Computed values

At the LC-ωPBE-D3(BJ)/SMD//B3LYP-D4 with no outer waters level, the aqueous conversion of [Zr(C8H4O4)(OH)2(H2O)3] (capped octahedral, singlet, ligand bound by 2 carboxyl O) to [Zr(C8H4O4)(OH)2(H2O)2] (octahedral, singlet, ligand bound by 2 carboxyl O) (balanced by liquid water; ligand, in any protonation state: phthalate) (remark: not checked against measurements) shows a standard Gibbs energy change at 25 °C of -15.6 kJ/mol.